At the PET-OMat-S+D3(BJ) (machine-learned potential) level, the neutral v_Sr defect in double perovskite Sr2LuNbO6 (supercell size: 40 atoms, reference: pure elements) shows a defect formation energy of 8.8 eV.

At the r²SCAN+D4 level, the (010) B3NPAs surface (Cm) (7.4 Å slab) shows an ionization energy of 5.7 eV.